Calculated properties

1. rhombohedral Cs3Au3Sb2 [#166], temperature: 600, carriers: holes, doping: 19: derived from strained cells' stresses (r2SCAN+rVV10) P-wave velocity V_P 2.1 km/s
2. rhombohedral Ge2TeSe [#160], temperature: 600, bands: hse06, carriers: holes, doping: 19: derived from strained cells' stresses (r2SCAN+rVV10) P-wave velocity V_P 3.2 km/s
3. rhombohedral LiSbTe2 [#166], temperature: 600, carriers: holes, doping: 19: derived from strained cells' stresses (r2SCAN+rVV10) P-wave velocity V_P 3.5 km/s
4. β-InSe [P63/mmc]: derived from strained cells' stresses (r2SCAN+rVV10) P-wave velocity V_P 3.0 km/s